Compound & Space group & System & Theory & Remark & Result \\
\hline
NiNbSi & Imma & neutral vacancy on the Ni sublattice, 36-atom cell, from the pure elements & BEEF-vdW & doubtful: it includes the strain energy of another functional's geometry & formation energy 2.03 eV \\
BiK₂Rb & P6̄m2 & (112̄0) slab, 15.4 Å film & r2SCAN+D4 & - & surface energy 0.28 J/m2 \\
CaSrF₂ & R3̄m & (112̄0) slab, 12.3 Å film & r²SCAN & - & surface energy 0.51 J/m2 \\
AlZnNi₄Zr₂ & P3̄m1 & - & GGA-PBEsol & - & volume 14.1 Å³/atom \\